Calculated properties

Formula  Symmetry  Case  Method  Result
monoclinic Al3As3Ga3PSb2  Cm, No. 8  -  evGW0@PBEsol  calculated band-gap energy 1.35 eV
tetragonal Al2CoCrPt2Ti2  P4mm, No. 99  -  PBEsol  density ρ 9.911 g/cm^3; nearest-neighbor distance averaged over all atoms 2.570 Å
orthorhombic BiSbSc8Te6  Fmm2, No. 42  uniaxial strain ∥ [010]: -1%  PBEsol  D(E) averaged from about 0.4 eV below to about 0.4 eV above EF 0.640 states/eV per atom; E_strain 0.338 meV/atom; uniaxial stress (tension positive) -0.595 GPa
tetragonal CaCoMoO6Sr  P4/n, No. 85  -  HSE06  maximum local spin moment 2.699 Bohr magnetons